- rhombohedral KClF2 (R-3m): r2SCAN static dielectric constant 6.0
- trigonal BaSr2ZnSi2O8 (P-3m1), -2.25% biaxial strain parallel to (11-20): r2SCAN static dielectric constant 17.8
- cubic Cd4In6O12Te (I-43m): r2SCAN static dielectric constant 9.2
- BaAl2Se2Te2 (Cccm): PBEsol static dielectric constant 10.3